With HSE06 (our DFT code, free layers: 3, k points: 12, layers: 7), we obtain for oxygen on Sc(0001) at +0.7% strain an O adsorption energy at 1/4 ML coverage of -6.89 eV and a work function change at 1/4 ML of -0.28 eV. Calculations on O adsorbed on monolayer Re on Pt(111) under +3% strain with HSE06 (VASP) yield an O adsorption energy at 1/4 ML coverage of -3.94 eV, an energy of adsorption of additional oxygen from 1/4 up to 1/2 monolayer coverage of -3.45 eV and a work function change at 1/4 ML of -0.25 eV. With the mean of r2SCAN and BEEF-vdW, we obtain for O adsorbed on monolayer Al on Pt(111) an O adsorption energy at 1/4 ML coverage of -4.70 eV, an energy of adsorption of additional oxygen from 1/4 up to 1/2 monolayer coverage of -5.02 eV, an energy of adsorption of additional oxygen from 1/2 up to 1 monolayer coverage of -5.53 eV, a work function change at 1/4 ML of 0.17 eV, a perpendicular O–substrate stretch at θ = 1/4 ML of 445 cm^-1 and an energy to exchange the top two layers with adsorbed oxygen of 1.3 eV/atom.